| Compound | Case | Method | Remark | Result |
|---|---|---|---|---|
| amorphous indium zinc oxide with an atomic In:Zn ratio of 1:2 | Zn atom (neighbours O at 1.90, 2.02 and 2.05 Å; H at 1.60 Å; nearest metal Zn at 2.92 Å; 1.6 Å from the defect) at interstitial H (charge -1; as H on metal; nearest metals Zn at 1.6 Å, In at 2.2 Å, Zn at 2.4 Å, In at 3.1 Å and Zn at 3.1 Å) | r2SCAN | not checked against measurements; a learned potential made the glass; usually not the lowest form at this charge; without the cell's charged background, about 0.2 eV higher per unit of positive charge; with the core hole its sign may differ | initial-state zinc 1s core-electron binding energy minus its mean value in the film without defects 0.28 eV; defect-induced initial-state shift in the Zn 1s binding energy of the same atom 0.55 eV |
| V_S near the a-HfO₂/1L-MoS₂ interface | 1.5 Å into the monolayer MoS2 from interface 2, total charge 0, reaction: the S vacancy + H2 → 2 H on its cations | RPBE | one path at one site in one model; not checked against measurements | EIS − E(site⁰) − E(H₂, gas) 0.49 eV; energy of the transition state with respect to the neutral site plus free H₂ 1.05 eV; formation energy of the final state from the neutral site and gas-phase H₂ 0.22 eV |
| hydroxylated (101) face of α-cristobalite SiO₂ with 4.9 OH nm⁻² present as single silanols | band of the bend of OH bonded to Si (mixed with the motion of the slab's own bonds; Si-O stretch of OH bonded to Si; the lower in wavenumber of 2 such; 2 modes per cell) at the reacting site before the step O-HfCl3* + N2H4 → O-HfCl2(NHNH2)* + HCl (earlier: HfCl4 binds at O-H and loses Cl as HCl), in-plane cell area of 1.6 nm² | rev-vdW-DF2 | not checked against measurements; less sure, as it couples to atoms that were held | IIR per cell (E ⊥ surface) 100 km/mol |
| gaseous IrCp(CO)(SMe2) | name: carbonyl(cyclopentadienyl)(dimethyl sulfide)iridium | G0W0@ωB97X-D3(BJ)//ωB97X-D3(BJ) | not checked against measurements | binding energy of occupied level 7, counted from the highest, with levels of like energy grouped 10.8 eV; binding energy of occupied level 8, counted from the highest, with levels of like energy grouped 12.5 eV; binding energy of occupied level 9, counted from the highest, with levels of like energy grouped 13.2 eV; binding energy of occupied level 10, counted from the highest, with levels of like energy grouped 13.2 eV; binding energy of occupied level 11, counted from the highest, with levels of like energy grouped 13.9 eV; binding energy of occupied level 12, counted from the highest, with levels of like energy grouped 14.0 eV |